First-principles data

## Pd3Nb2S8 in P-3m1
B1WC results
calculated VBM–CBM gap: 1.98 eV

## Ba3Sc4O9 in R-3, no. 148
MACE-MPA-0 (machine-learned potential) results
G_VRH: 62.26 GPa
polycrystalline Young's modulus (Hill): 159.3 GPa
isotropic Poisson ratio (VRH): 0.279
longitudinal wave speed cL in a polycrystal: 6.285 km/s
transverse acoustic velocity vT in polycrystalline form: 3.480 km/s
elastic Debye temperature θD: 469.5 K